According to HSE06 hybrid DFT, HfZrCl8 (space group P2) (remark: doubtful: it includes the strain energy of another functional's geometry) has a ΔH_mix relative to HfCl₄ (P2/c) and ZrCl₄ (P2/c) of -0.183 meV atom⁻¹.